DFT results

| crystal | theory | remark | thermochemical onset at 0 K [eV] |
|---|---|---|---|
| fragmentation of an isolated CoF(NH2) molecule into CoF⁻ and NH2 upon electron attachment | PBE0-D3(BJ)//ωB97X-D3(BJ) | not checked against measurements | 2.05 |
| ionizing electron collision that splits a free CCl molecule to give Cl + C⁺ + 2e | B2GP-PLYP-D3(BJ)//ωB97X-D3(BJ) | not checked against measurements | 15.35 |
| the gas-phase dissociative electron attachment e⁻ + AlH2(NEtMe) → AlH2⁻ + NEtMe | PBE0-D3(BJ)//ωB97X-D3(BJ) | not checked against measurements | 2.81 |
| gas-phase dissociative ionization e⁻ + SiHMe(OEt)2 → SiHMe(OEt) + OEt⁺ (rearranged) + 2 e⁻ | B2GP-PLYP-D3(BJ)//ωB97X-D3(BJ) | not checked against measurements | 11.37 |
| gas-phase DI channel e⁻ + MoO2Cl(OH) → 2e⁻ + MoO2(OH)⁺ + Cl | ωB97M-V//ωB97X-D3(BJ) | not checked against measurements | 13.23 |
| gas-phase dissociative ionization e⁻ + NiCpH → NiCp + H⁺ + 2 e⁻ | PBE0-D3(BJ)//ωB97X-D3(BJ) | not checked against measurements | 16.44 |
| gas-phase dissociative ionization e⁻ + RhCp → Rh + Cp⁺ + 2 e⁻ | ωB97M-V//ωB97X-D3(BJ) | not checked against measurements; a ground state's spin is unsure; an atom's spin-orbit lowering may be too small | 11.61 |
| the gas-phase ion-pair formation e⁻ + Hf(O)H → HfO⁺ + H⁻ + e⁻ | PBE0-D3(BJ)//ωB97X-D3(BJ) | not checked against measurements | 9.48 |
| gas-phase EI fragmentation pathway CuCl(PH3) + e⁻ → Cu(PH3) + Cl⁺ + 2e⁻ | r²SCAN-D4//ωB97X-D3(BJ) | not checked against measurements | 18.07 |
| fragmentation of an isolated Mo(CO)3(NH3) molecule into Mo(CO)2(NH3)⁻ and CO upon electron attachment | B2GP-PLYP-D3(BJ)//ωB97X-D3(BJ) | not checked against measurements | 1.93 |
| dissociative attachment of a free electron to PtCl2 (gas phase, products PtCl⁻ and Cl) | B2GP-PLYP-D3(BJ)//ωB97X-D3(BJ) | not checked against measurements | 1.11 |
| gas-phase ion-pair formation e⁻ + Ni(EtCp)F → Ni(EtCp)⁺ + F⁻ + e⁻ | B2GP-PLYP-D3(BJ)//ωB97X-D3(BJ) | not checked against measurements; a ground state's spin is unsure | 8.52 |